Simulation summary

quadruple perovskite Mn4Cu3YO12 / r²SCAN+U / nearest neighbours (Mn–O) 1.92 Å / nearest neighbours (Cu–O) 1.95 Å / nearest neighbours (Y–O) 2.52 Å